First-principles data

Compound, Space group, Case, Method, Surface energy [J m-2]
Ca2AuN, Cmcm, (150) surface, DFT (r2SCAN), 0.69
Cu2ZnSnTe2Se2(11-1) slab, C2, -, r2SCAN+rVV10, 0.54